## A15 Mo3Sn, Au_{Mo}, 1 in 24
PBEsol results
density of states within about 0.4 eV of the Fermi level: 0.623 states/eV per atom

## W3Mo in Fm-3m, Re substituting for W (next to 8 W), 1 in 24
PBEsol results
remark: doubtful
density of states within about 0.4 eV of the Fermi level: 0.582 states/eV per atom

## Ti2Te3Se3 in Pm
LDA results
density of states within about 0.4 eV of the Fermi level: 0.317 states/eV per atom

## Ba3Sr3Ir3AlGa2 in Cm
r2SCAN results
density of states within about 0.4 eV of the Fermi level: 0.778 states/eV per atom
shear modulus (Hill average): 7.70 GPa
Young's modulus (Hill average): 20.96 GPa
highest zone-centre vibration of the computed cell: 316.6 cm⁻¹
energy of mixing from BaSrIrGa and BaSrIrAl in the R3m structure: -2.570 meV/atom
Poisson's ratio (Hill average): 0.362

## Ti2Ni in I4/mcm
PBEsol results
density of states within about 0.4 eV of the Fermi level: 1.507 states/eV per atom

## MgAg2Sn in P4/mmm, Pb_{Sn}, 1 in 8
r2SCAN+SOC results
density of states within about 0.4 eV of the Fermi level: 0.282 states/eV per atom

## Ca2ZnSn in P4/mmm, Sn_{Zn}^0, 32-atom cell
vdW-DF2 results
density of states within about 0.4 eV of the Fermi level: 0.461 states/eV per atom

## L12 VRh3, Na_{V}, 1 in 8
HSEsol results
density of states within about 0.4 eV of the Fermi level: 0.484 states/eV per atom